Simulation summary

vdW-DF-cx gives a nanosheet of Sb4AsTe4Br in Cm (1 layer) (remark: doubtful) an ionisation energy of 5.3 eV. PBEsol gives a (100) film of BaHCl (about 9 Å thick, with Pb for the outermost Ba) an ionisation energy of 5.0 eV. r²SCAN predicts that a slab cut parallel to the (001) plane of ZnSnO3 (about 12 Å thick) has an ionisation energy of 8.1 eV. PBE+D4 gives a nanosheet of ordered GaSe0.5Te0.5 (remark: doubtful) an ionisation energy of 5.4 eV.